Task: estimate the r2SCAN+rVV10 on rescaled rev-vdW-DF2 geometries result for subsurface interstitial H under the TiN(100) surface (the most weakly bound atom of an adsorbed layer of 9.8 H atoms/nm² (7 per cell), with the others left on the surface, most stable site up to 2.15 Å deep) (remark: the same calculation in rev-vdW-DF2 missed its lab check on pure metals; metastable, as a structure with two adatoms bonded lies lower; reference state: metastable, as a structure with two adatoms bonded lies lower).
Answer: ΔE vs. H(ads) 0.99 eV

Q: What does rev-vdW-DF2 give for subsurface interstitial H under the Rh(100) surface (the most weakly bound atom of an adsorbed layer of 10.4 H atoms/nm² (6 per cell), with the others left on the surface, most stable site up to 2.15 Å deep) (remark: this method missed its lab check on pure metals)?
A: The ΔE vs. H(ads) is 0.88 eV.

Task: estimate the BEEF-vdW on rescaled rev-vdW-DF2 geometries result for N-terminated ε-TaN(10-11) slab with H in a subsurface interstitial position (8 H* per cell, areal density 9.5 nm⁻², weakest-binding one moved to its minimum-energy site 2.15–4.3 Å under the surface, other H* staying adsorbed) (remark: the same calculation in rev-vdW-DF2 missed its lab check on pure metals).
Answer: ΔE vs. H(ads) 0.89 eV

Task: estimate the r2SCAN+rVV10 on rescaled rev-vdW-DF2 geometries result for H absorbed interstitially below the ferromagnetic Co(0001) surface (weakest-bound of 7 H_ads per cell (14.7 nm⁻²) taken to its lowest-energy H_sub site ≤ 2.15 Å deep, the rest remaining H_ads) (remark: the same calculation in rev-vdW-DF2 missed its lab check on pure metals).
Answer: ΔE vs. H(ads) 0.59 eV

Q: What does RPBE on rescaled rev-vdW-DF2 geometries give for subsurface interstitial H under the Mo(111) surface (the most weakly bound atom of an adsorbed layer of 9.7 H atoms/nm² (5 per cell), with the others left on the surface, most stable site up to 2.15 Å deep) (remark: the same calculation in rev-vdW-DF2 missed its lab check on pure metals)?
A: The ΔE vs. H(ads) is 0.92 eV.